DFT results

A Zn atom (neighbours O at 1.89, 1.91, 1.96 and 2.16 Å; nearest metal In at 3.10 Å; 4.48 Å from the defect) at interstitial H (charge 0; as H on metal; nearest metals Zn at 1.7 Å, In at 2.6 Å, In at 2.8 Å, In at 3.0 Å and Ga at 3.2 Å) in amorphous InGaZnO4 with a low mass density of 4.75 g cm⁻³ was studied in HSE06 on r2SCAN geometries (remark: a learned potential made the glass; the structure isn't a minimum in HSE06; the isotropic part lacks core polarization; this form is never the stable one in HSE06), where its ⁶⁷Zn isotropic hf coupling equals -0.5 MHz, its smallest-magnitude ⁶⁷Zn A-tensor principal component equals -1.1 MHz, its ⁶⁷Zn hyperfine principal value (intermediate in magnitude) equals 1.2 MHz and its largest-magnitude principal value of the ⁶⁷Zn hyperfine tensor equals -1.6 MHz.